At the DD-PBE0 level, a neutral Br vacancy (next to 1 In and 5 K) in K3InBr4 in I4/mmm (32-atom cell) shows a computed energy gap between occupied and unoccupied states of 2.022 eV, a net spin magnetisation per cell of 1 μ_B and a largest on-site spin moment of 0.252 μ_B.
At the optB88-vdW level, silver gallium telluride (AgGaTe₂) in I-42d, #122 shows a computed energy gap between occupied and unoccupied states of 0.102 eV.